Computed values

amorphous InGaZnO4 of low density (5.53 g/cm³), O atom (bonded to 1 In, 1 Ga and 1 Zn; 3.09 Å from the defect) at an O vacancy holding one H (charge -1; as H on metal; the missing O was bonded to 1 Ga and 3 Zn; nearest metals Zn at 2.0 Å, Ga at 2.2 Å, Zn at 2.5 Å, Zn at 2.5 Å and Zn at 2.7 Å) / r²SCAN (remark: such values missed their lab check; a learned potential made the glass; it may ionize in a larger cell; metals trap two of the electrons, and in HSE06 such forms are almost never as stable as charge +1) / oxygen-17 quadrupolar coupling C_Q 4.96 MHz / ηQ 0.54
amorphous mixed oxide of indium, gallium and zinc in the atomic proportions 1:4:1, O atom (bonded to 2 In and 1 Ga; 2.62 Å from the defect) at an O vacancy holding one H (charge -1; as H on metal; the missing O was bonded to 1 In and 2 Ga; nearest metals Ga at 1.4 Å, In at 1.9 Å, Ga at 2.1 Å, In at 3.4 Å and Ga at 3.5 Å) / LAK on r²SCAN geometries (remark: such values missed their lab check; a learned potential made the glass; metals trap two of the electrons, and in HSE06 such forms are almost never as stable as charge +1) / oxygen-17 quadrupolar coupling C_Q 4.76 MHz
amorphous Ga2O3, O atom (bonded to 3 Ga; 3.39 Å from the defect) (the lower in coupling of 2 such) at interstitial H (charge -1; as a hydroxyl; nearest metals Ga at 2.0 Å, Ga at 2.5 Å, Ga at 2.5 Å, Ga at 3.1 Å and Ga at 3.7 Å) / LAK on r²SCAN geometries (remark: such values missed their lab check; a learned potential made the glass; metals trap two of the electrons, and in HSE06 such forms are almost never as stable as charge +1) / oxygen-17 quadrupolar coupling C_Q 5.31 MHz
amorphous In-Ga-Zn oxide (In:Ga:Zn = 5:1:3), O atom (bonded to 2 In, 1 Ga and 1 Zn at 1.85 to 2.37 Å), defect-free, quenched sample 1 / r²SCAN (remark: such values missed their lab check; a learned potential made the glass; the sign means little, as η is near 1) / oxygen-17 quadrupolar coupling C_Q -1.11 MHz / ηQ 0.90